First-principles data

formula, symmetry, functional, result
monoclinic Ba6RhZn2, "P21/c, #14", r²SCAN, local magnetic moment on Zn -0.08 Bohr magnetons
Ga2GeBr6Cl2, P-3, r²SCAN+rVV10 shifted to the HSE06 gap, long-wavelength refractive index 1.97; electronic dielectric constant 3.89; n at 589 nm 2.06; double refraction at long wavelengths 0.028; birefringence Δn at 589 nm 0.033; Abbe number (νd) 15
Fr3MnCl5, I4/mcm, r²SCAN+U+rVV10, E_form -2.05 eV atom⁻¹
tetragonal Ca2SnSbN, "P4/mmm, #123", r²SCAN, V/N 22.4 Å^3/atom